formula & symmetry & case & theory & remark & substitutional energy [eV] \\
\hline
cubic Mn (manganese) & I4̄3m & substitutional Ga dopant (GaMn) (site 4 of 4), 1 out of 29 & r2SCAN+rVV10 & doubtful: it includes the strain energy of another functional's geometry & 1.49 \\
trigonal Pt₂HfS₂Se₄ & P3m1 & Cl substitutional on S (ClS) (next to 3 Hf), 1 out of 8 & r2SCAN meta-GGA & doubtful: it includes the strain energy of another functional's geometry & 0.17 \\
rhombohedral La₈As₃Se₅ & R3̄m & Br substitutional on Se (BrSe) (site 1 of 3), 1 out of 10 & r2SCAN meta-GGA & - & 1.26 \\
monoclinic YSeO₃F & P2₁/c & S substitutional on Se (SSe), 1 out of 4 & r2SCAN meta-GGA & - & -1.02 \\
Mg2Zn5O7 & Imm2 & Hg substituting for Zn (site 1 of 3), 1 in 10 & r2SCAN meta-GGA & - & 3.05 \\
CdHg3Se4 & I-42m & Bi substituting for Se, 1 in 16 & mBEEF & doubtful: it includes the strain energy of another functional's geometry & 1.43 \\
tetragonal SrTiO3 & I4/mcm & Ba substituting for Ti, 1 in 8 & optB88-vdW & doubtful: it includes the strain energy of another functional's geometry & 10.11 \\
rhombohedral Sn₄ZnRh₂ & R3̄m & Cu substitutional on Zn (CuZn), 1 out of 4 & DFT (PBEsol) & - & 0.23 \\
monoclinic ordered RuAs₁.₅P₀.₅ & Pm & Bi substitutional on P (BiP), 1 out of 4 & PET-MAD-S 1.6 (machine-learned potential) & - & 1.87 \\
tetragonal Zn₄Cu₃Ti & P4/mmm & Ag substitutional on Cu (AgCu) (site 2 of 3), 1 out of 12 & DFT (PBEsol) & - & 0.22 \\
C15 Co₂Ta & - & La substitutional on Ta (LaTa), 1 out of 8 & DFT-LDA & doubtful: it includes the strain energy of another functional's geometry & 1.93 \\
tetragonal Bi₅Ba₈Te & I4̄ & P substitutional on Bi (PBi) (site 2 of 2), 1 out of 10 & DFT (PBEsol) & - & 0.10 \\
triclinic NaH₄O₂I & P1̄ & Te substitutional on I (TeI), 1 out of 6 & optB86b-vdW & doubtful: it includes the strain energy of another functional's geometry & 2.74 \\
orthorhombic GeS (germanium monosulfide) & Amm2 & Sb substitutional on Ge (SbGe) (4-fold site), 1 out of 12 & rVV10 & - & 0.54 \\
tetragonal nickel rhodite & - & As substitutional on O (AsO), 1 out of 16 & r2SCAN meta-GGA & doubtful: the reference from which the result counts may be unsound & 1.99 \\
tetragonal AlMoTa₂N₂ & P4/nmm & Zn substitutional on Al (ZnAl), 1 out of 8 & r2SCAN+rVV10 & doubtful: it includes the strain energy of another functional's geometry & 0.19 \\